When cubic BaF2 (Fm-3m) is calculated with r2SCAN, the maximum directional lattice thermal conductivity at 300 K from the Boltzmann transport equation with r2SCAN is 7.97 W/m-K.
When CaO (No. 221) is calculated with derived from the Bethe-Salpeter equation (on r2SCAN's bands, from G0W0's gap), with any spin-orbit correction, the first bright exciton energy with spin-orbit correction is 5.37 eV.
We ran r2SCAN, at 300 K with vibrations on Cu2AlBS4 (No. 82) and found that its mean atomic volume at T = 300 K (r²SCAN, lattice vibrations included) is 16.34 Å^3/atom.
When Hf2CN (No. 123) is calculated with r2SCAN, the compression modulus is 266 GPa.
When SrBiO2Cl (No. 63) is calculated with r2SCAN+rVV10, the formation energy is -2.29 eV/atom.
We ran r2SCAN on the Sc4BS3 (201) surface (No. 65) and found that its work function is 3.30 eV.
When ZrBr (R-3m) is calculated with r2SCAN+D4, the calculated band gap is 0.00 eV.
When Y2MoRu3 (No. 194) is calculated with r2SCAN+rVV10, the mass per unit volume is 8.91 g/cm^3, the ΔE vs. competing phases is 13 meV atom⁻¹, the cohesive energy per atom is 6.06 eV/atom and the total DOS at the Fermi energy is 0.79 per eV per atom.